Task: estimate the r²SCAN result for a (101)-oriented TiNiSi-type LaPtSn surface (remark: on (101), O next to La, H to La and Pt).
Answer: DFT-r2SCAN reaction barrier for H2O dissociation from the adsorbed molecular precursor 0.04 eV and DFT-r2SCAN transition-state energy for bond cleavage in H2O -0.92 eV

Task: estimate the r²SCAN result for the (001) surface of tetragonal GdCo4Sn6 intermetallic (I-42m, #121) (remark: on (001), O next to Gd, H to Co and Gd).
Answer: DFT-r2SCAN reaction barrier for H2O dissociation from the adsorbed molecular precursor 0.50 eV and DFT-r2SCAN transition-state energy for bond cleavage in H2O -0.294 eV

Task: estimate the r²SCAN result for the (103) surface of tetragonal scandium nickel silicide (ScNi2Si2) (I4/mmm, #139) (remark: on (103), O next to Sc, H to Sc and Si).
Answer: DFT-r2SCAN reaction barrier for H2O dissociation from the adsorbed molecular precursor 0.65 eV, H2O dissociated-state energy with the fragments next to each other (r2SCAN meta-GGA) -1.12 eV and DFT-r2SCAN transition-state energy for bond cleavage in H2O -0.143 eV

Q: What does r²SCAN give for the (100) surface of orthorhombic magnesium hafnium nitride (MgHf3N4) (Cmmm, #65) (remark: on the MgHfN2 side of (100), O next to Hf, H to Hf and N)?
A: The DFT-r2SCAN reaction barrier for H2O dissociation from the adsorbed molecular precursor is 0.06 eV and the DFT-r2SCAN transition-state energy for bond cleavage in H2O is -0.625 eV.

Task: estimate the r²SCAN result for the (130) surface of orthorhombic tantalum gallium carbide (Ta3GaC) (Cmcm, #63) (remark: on (130), next to Ta).
Answer: DFT-r2SCAN reaction barrier for H2O dissociation from the adsorbed molecular precursor 0.41 eV, H2O dissociated-state energy with the fragments next to each other (r2SCAN meta-GGA) -2.21 eV and DFT-r2SCAN transition-state energy for bond cleavage in H2O -0.453 eV

Task: estimate the r²SCAN result for the (102) surface of Hf2Ti3Ge4 (P21/c) (remark: on (102), O next to Hf and Ti, H to Ge and Hf).
Answer: DFT-r2SCAN reaction barrier for H2O dissociation from the adsorbed molecular precursor 0.32 eV and DFT-r2SCAN transition-state energy for bond cleavage in H2O -0.761 eV

Task: estimate the r²SCAN result for the (100) surface of cubic Nb6GaSn intermetallic (Pm-3, #200) (remark: on the Nb side of (100), O nearest to Nb, H to Ga).
Answer: DFT-r2SCAN reaction barrier for H2O dissociation from the adsorbed molecular precursor 0.21 eV and DFT-r2SCAN transition-state energy for bond cleavage in H2O -0.653 eV

Task: estimate the r²SCAN result for the (001) surface of monoclinic Ta2W5Mo5 intermetallic (C2/m, #12) (remark: on the TaWMo side of (001), O next to Mo and Ta, H to Mo).
Answer: DFT-r2SCAN reaction barrier for H2O dissociation from the adsorbed molecular precursor 0.43 eV and DFT-r2SCAN transition-state energy for bond cleavage in H2O -0.37 eV

Q: What does r²SCAN give for the (11-21) surface of C40 NbSi2 (P6222) (remark: on (11−21), O next to Nb, H to Nb and Si)?
A: The DFT-r2SCAN reaction barrier for H2O dissociation from the adsorbed molecular precursor is 0.75 eV, the H2O dissociated-state energy with the fragments next to each other (r2SCAN meta-GGA) is -1.37 eV and the DFT-r2SCAN transition-state energy for bond cleavage in H2O is -0.273 eV.

Q: What does r²SCAN give for the (010) surface of orthorhombic CeNi intermetallic (Cmcm, #63) (remark: on (010), O next to Ce, H to Ce and Ni)?
A: The DFT-r2SCAN reaction barrier for H2O dissociation from the adsorbed molecular precursor is 0.06 eV, the H2O dissociated-state energy with the fragments next to each other (r2SCAN meta-GGA) is -2.59 eV and the DFT-r2SCAN transition-state energy for bond cleavage in H2O is -0.701 eV.

Task: estimate the r²SCAN result for a (311)-oriented cubic Laves phase HfW2 surface (remark: on (311), O next to Hf, H to Hf and W).
Answer: DFT-r2SCAN reaction barrier for H2O dissociation from the adsorbed molecular precursor 0.25 eV, H2O dissociated-state energy with the fragments next to each other (r2SCAN meta-GGA) -2.67 eV and DFT-r2SCAN transition-state energy for bond cleavage in H2O -0.874 eV

Task: estimate the r²SCAN result for the (001) surface of orthorhombic titanium nickel boride (TiNi2B4) (Immm, #71) (remark: on (001), O next to Ni, H to B).
Answer: DFT-r2SCAN reaction barrier for H2O dissociation from the adsorbed molecular precursor 1.21 eV, r2SCAN activation energy for H2O dissociation from the gas phase 0.67 eV and DFT-r2SCAN transition-state energy for bond cleavage in H2O 0.668 eV

Task: estimate the r²SCAN result for the (100) surface of tetragonal titanium gallium antimonide (Ti5GaSb2) (I4/mcm, #140) (remark: on (100), next to Ti).
Answer: DFT-r2SCAN reaction barrier for H2O dissociation from the adsorbed molecular precursor 0.10 eV, DFT-r2SCAN transition-state energy for bond cleavage in H2O -1.073 eV and H2O dissociated-state energy with the fragments next to each other (r2SCAN meta-GGA) -3.89 eV

Task: estimate the r²SCAN result for the (130) surface of orthorhombic ZrPtZn intermetallic (Cmcm, #63) (remark: on (130), O next to Zr, H to Pt and Zr).
Answer: DFT-r2SCAN reaction barrier for H2O dissociation from the adsorbed molecular precursor 0.22 eV, H2O dissociated-state energy with the fragments next to each other (r2SCAN meta-GGA) -2.22 eV and DFT-r2SCAN transition-state energy for bond cleavage in H2O -0.855 eV

Task: estimate the r²SCAN result for the (10-14) surface of ScZrN2 (R-3m) (remark: on (10−14), O next to Zr, H to N and Zr).
Answer: DFT-r2SCAN reaction barrier for H2O dissociation from the adsorbed molecular precursor 0.11 eV and DFT-r2SCAN transition-state energy for bond cleavage in H2O -0.513 eV

Q: What does r²SCAN give for the (001) surface of YFe2Ge2 (I4/mmm) (remark: on the Y side of (001), O next to Y, H to Ge and Y)?
A: The DFT-r2SCAN reaction barrier for H2O dissociation from the adsorbed molecular precursor is 0.30 eV and the DFT-r2SCAN transition-state energy for bond cleavage in H2O is -0.47 eV.

Task: estimate the r²SCAN result for the (210) surface of NbIrSi (Pnma) (remark: on (210), O next to Nb, H to Ir and Nb).
Answer: DFT-r2SCAN reaction barrier for H2O dissociation from the adsorbed molecular precursor 0.53 eV and DFT-r2SCAN transition-state energy for bond cleavage in H2O -0.561 eV

Task: estimate the r²SCAN result for the (31-2) surface of monoclinic titanium tantalum carbide (Ti3Ta2C4) (C2/m, #12) (remark: on (31−2), O next to Ta, H to C and Ta).
Answer: DFT-r2SCAN reaction barrier for H2O dissociation from the adsorbed molecular precursor 0.37 eV and DFT-r2SCAN transition-state energy for bond cleavage in H2O -0.406 eV

Task: estimate the r²SCAN result for a (110)-oriented alpha-Ta3Ge surface (remark: on (110), next to Ta).
Answer: DFT-r2SCAN reaction barrier for H2O dissociation from the adsorbed molecular precursor 0.31 eV, H2O dissociated-state energy with the fragments next to each other (r2SCAN meta-GGA) -2.50 eV and DFT-r2SCAN transition-state energy for bond cleavage in H2O -0.654 eV

Task: estimate the r²SCAN result for the (11-23) surface of rhombohedral hafnium nitride (Hf3N) (R-3c, #167) (remark: on (11−23), nearest to Hf).
Answer: DFT-r2SCAN reaction barrier for H2O dissociation from the adsorbed molecular precursor 0.06 eV

Q: What does r²SCAN give for the (100) surface of cubic NbSn intermetallic (P213, #198) (remark: on (100), next to Nb)?
A: The DFT-r2SCAN reaction barrier for H2O dissociation from the adsorbed molecular precursor is 0.69 eV, the r2SCAN activation energy for H2O dissociation from the gas phase is 0.01 eV, the H2O dissociated-state energy with the fragments next to each other (r2SCAN meta-GGA) is -1.55 eV and the DFT-r2SCAN transition-state energy for bond cleavage in H2O is 0.013 eV.

Q: What does r²SCAN give for the (001) surface of orthorhombic Ta5MnRu6 intermetallic (Immm, #71) (remark: on the TaMnRu2 side of (001), O next to Ta, H to Ru and Ta)?
A: The DFT-r2SCAN reaction barrier for H2O dissociation from the adsorbed molecular precursor is 0.30 eV, the H2O dissociated-state energy with the fragments next to each other (r2SCAN meta-GGA) is -2.48 eV and the DFT-r2SCAN transition-state energy for bond cleavage in H2O is -0.797 eV.

Task: estimate the r²SCAN result for a (10-10)-oriented NiAs-type PtSb surface (remark: on (10−10), O next to Sb, H to Pt).
Answer: DFT-r2SCAN reaction barrier for H2O dissociation from the adsorbed molecular precursor 1.12 eV, r2SCAN activation energy for H2O dissociation from the gas phase 0.92 eV, H2O dissociated-state energy with the fragments next to each other (r2SCAN meta-GGA) 0.27 eV and DFT-r2SCAN transition-state energy for bond cleavage in H2O 0.924 eV

Q: What does r²SCAN give for the (01-12) surface of rhombohedral Sr2NiRh3 intermetallic (R-3m, #166) (remark: on (01−12), O next to Sr, H to Rh and Sr)?
A: The DFT-r2SCAN reaction barrier for H2O dissociation from the adsorbed molecular precursor is 0.06 eV and the DFT-r2SCAN transition-state energy for bond cleavage in H2O is -0.885 eV.

Task: estimate the r²SCAN result for a (101)-oriented L10 CoPt surface (remark: on (101), O next to Co, H to Pt).
Answer: DFT-r2SCAN reaction barrier for H2O dissociation from the adsorbed molecular precursor 0.77 eV, r2SCAN activation energy for H2O dissociation from the gas phase 0.20 eV and DFT-r2SCAN transition-state energy for bond cleavage in H2O 0.201 eV

Q: What does r²SCAN give for the (114) surface of tetragonal Nb7W intermetallic (I4/mmm, #139) (remark: on (114), next to Nb)?
A: The DFT-r2SCAN reaction barrier for H2O dissociation from the adsorbed molecular precursor is 0.16 eV.

Task: estimate the r²SCAN result for the (221) surface of V3CrIr4 (Cmmm) (remark: on (221), O next to V, H to Ir and V).
Answer: DFT-r2SCAN reaction barrier for H2O dissociation from the adsorbed molecular precursor 0.23 eV, H2O dissociated-state energy with the fragments next to each other (r2SCAN meta-GGA) -2.04 eV and DFT-r2SCAN transition-state energy for bond cleavage in H2O -0.681 eV

Q: What does r²SCAN give for the (311) surface of NbRuB (Pmma) (remark: on (311), next to Nb and Ru)?
A: The DFT-r2SCAN reaction barrier for H2O dissociation from the adsorbed molecular precursor is 0.30 eV, the H2O dissociated-state energy with the fragments next to each other (r2SCAN meta-GGA) is -2.52 eV and the DFT-r2SCAN transition-state energy for bond cleavage in H2O is -0.782 eV.

Q: What does r²SCAN give for the (11-20) surface of ScGaO3 (P63cm) (remark: on (11−20), O next to Ga, H to O)?
A: The DFT-r2SCAN reaction barrier for H2O dissociation from the adsorbed molecular precursor is 0.41 eV and the DFT-r2SCAN transition-state energy for bond cleavage in H2O is -0.61 eV.

Task: estimate the r²SCAN result for the (001) surface of Zr4TaAl3 (I4/mcm) (remark: on (001), O next to Zr, H to Ta and Zr).
Answer: DFT-r2SCAN reaction barrier for H2O dissociation from the adsorbed molecular precursor 0.23 eV and DFT-r2SCAN transition-state energy for bond cleavage in H2O -0.923 eV

Q: What does r²SCAN give for the (100) surface of cubic gallium selenide (Ga3Se4) (P-43m, #215) (remark: on (100), O next to Ga, H to Se)?
A: The DFT-r2SCAN reaction barrier for H2O dissociation from the adsorbed molecular precursor is 1.15 eV, the r2SCAN activation energy for H2O dissociation from the gas phase is 0.46 eV, the H2O dissociated-state energy with the fragments next to each other (r2SCAN meta-GGA) is 0.40 eV and the DFT-r2SCAN transition-state energy for bond cleavage in H2O is 0.462 eV.

Q: What does r²SCAN give for the (20-1) surface of Zr5N2 (C2/c) (remark: on the Zr side of (20−1), next to Zr)?
A: The DFT-r2SCAN reaction barrier for H2O dissociation from the adsorbed molecular precursor is 0.11 eV, the DFT-r2SCAN transition-state energy for bond cleavage in H2O is -0.944 eV and the H2O dissociated-state energy with the fragments next to each other (r2SCAN meta-GGA) is -4.08 eV.